DFT results

## Ga<sub>12</sub>La<sub>12</sub>O<sub>48</sub>SbSc<sub>7</sub> (space group R-3, rhombohedral)
r²SCAN results
elastic shear modulus: 71 GPa
Young modulus: 185 GPa